{"compound": "tetragonal ZrNb7", "space_group": "P4/mmm", "method": "r²SCAN", "net magnetic moment [μB per atom]": 0.00}
{"compound": "trigonal RbZn2Sb2", "space_group": "P-3m1", "method": "r²SCAN", "net magnetic moment [μB per atom]": 0.00}
{"compound": "orthorhombic KLiC2", "space_group": "Pnma", "method": "r²SCAN+rVV10", "net magnetic moment [μB per atom]": 0.00}
{"compound": "orthorhombic AcTiO3", "space_group": "Pnma", "method": "r²SCAN", "remark": "the magnetic order is undecided", "net magnetic moment [μB per atom]": 0.20}
{"compound": "rhombohedral ZrTaN3", "space_group": "R-3", "method": "HSE06+D3", "net magnetic moment [μB per atom]": 0.00}
{"compound": "OsIrAl2", "space_group": "Fm-3m", "method": "r²SCAN", "net magnetic moment [μB per atom]": 0.00}
{"compound": "trigonal Mg7TiNbO6N3", "space_group": "P3m1", "method": "r²SCAN", "net magnetic moment [μB per atom]": 0.00}
{"compound": "La3Se4", "space_group": "I-43d", "method": "r²SCAN", "net magnetic moment [μB per atom]": 0.00}